First-principles data

We ran ωB97M-V/SMD//B3LYP-D4 on HF2⁻ attack on the germanium model cluster GeH(GeH3)(OH)-H in water with cleavage of the Ge–H bond (3 further explicit waters, etchant at 1 mol/L, an alternative to the lowest path found, associative path) (remark: this method missed its lab check; rough, as a constrained structure stands in for a saddle; ωB97M-V's barriers for Ge and SiGe are far above those from measured etch rates) and found that its overall free-energy barrier ΔG‡ (25 °C, largest climb from the reactants or any earlier minimum) is 117.8 kJ/mol.

When lead- and fluorine-doped TiO2 of the α-PbO2 type (1 Pb in place of titanium and 2 F in place of oxygen in 8 formula units) (lowest arrangement found, stress-free, space group P1) is calculated with r²SCAN+rVV10 (remark: not checked against measurements; the α-PbO2-type cell is partly reconstructed; functionals give different forms of the α-PbO2-type cell; the α-PbO2-type cell's phonons weren't tested), the average bond length dav of Ti is 1.911 Å, the effective coordination number (ECoN) of Ti is 4.9, the average bond length dav of Pb is 2.374 Å and the effective coordination number (ECoN) of Pb is 5.7.